Calculated properties

crystal & space group & system & method & computed electronic band gap [eV] & measured \\
\hline
La2MnSb4 & P-4m2 & +1.8% shear strain between [100] and [001] & PBEsol & 0.00 & - \\
AlN & F-43m & +1.5% biaxial strain in the (111) plane & HSE06@PBE & 4.48 & unstrained AlN (zincblende, F-43m): band gap 5.34 eV \\